Calculated properties

* NiCl<sub>2</sub>* → NiCl* + Cl* on the Ni/Si-terminated NiSi(010) surface (lattice parameters b < a < c): rev-vdW-DF2 (remark: the saddle has no imaginary mode on a rigid slab; it probably has a faster way to split) d<sub>TS</sub>(Ni-Cl), breaking bond 2.88 Å, net adsorbate charge at the transition state from Bader analysis -1.29 e, zero-point energy contribution to the forward activation barrier 0.00 eV